| compound | symmetry | functional | volume [Å³/atom] |
|---|---|---|---|
| InSnSiSb | No. 143 | r2SCAN+rVV10 | 31 |